Computed values

At the r²SCAN level, PaC2(110) (I4/mmm, no. 139) (outermost layer PaC2, subsurface PaC2) shows a work function Φ of 2.27 eV.